Simulation summary

We ran PBEsol on HSE06 geometries on Mg_Al-V_N in 2H-aluminum nitride (charge +1, spin 1/2, about Cs symmetry, nucleus: Al with 4 N at 1.86 to 1.92 Å, 2.97 Å from the atom with the most spin, mean of 2 alike) and found that its ²⁷Al quadrupolar coupling constant is -3.39 MHz and its atomic spin population (Voronoi partitioning) is 0.004 electrons.
When C on O's site next to Cl on O's site in alpha-Al2O3 [R-3c] (charge 0, spin 1/2, about C1 symmetry, nucleus: Al with 5 O at 1.78 to 2.03 Å and 1 Cl at 2.28 Å, 4.86 Å from the atom with the most spin) is calculated with PBEsol on HSE06 geometries (remark: the sign means little, as η is near 1), the ²⁷Al quadrupolar coupling constant is 4.88 MHz.
We ran DD-PBE0 on HSE06 geometries on Al_Ga-Li_Ga in beta-gallium oxide (charge 0, spin 1, on the Ga site with 4 O at a mean 1.84 Å and the Ga site with 6 O at a mean 2.00 Å, about C1 symmetry, nucleus: Al with 6 O at 1.88 to 1.99 Å, part of the defect, 3.65 Å from the atom with the most spin) and found that its ²⁷Al quadrupolar coupling constant is 2.69 MHz and its atomic spin population (Voronoi partitioning) is -0.006 electrons.